First-principles data

- reduced-density amorphous InGaZnO4 (ρ = 4.75 g cm⁻³), In atom (neighbours O at 2.02, 2.12 and 2.14 Å; H at 1.75 Å; nearest metal Zn at 2.97 Å; 1.75 Å from the defect) at an O vacancy holding one H (charge +1; as H on metal; the missing O was bonded to 2 In and 1 Zn; nearest metals In at 2.1 Å, Zn at 2.5 Å, In at 2.6 Å, Zn at 2.9 Å and Zn at 3.7 Å): HSE06 ΔSCF on r2SCAN geometries (remark: not checked against measurements; a learned potential made the glass; without the cell's charged background, about 0.2 eV higher per unit of positive charge) In 3d XPS binding energy shift vs. the mean over In atoms in the defect-free film 0.53 eV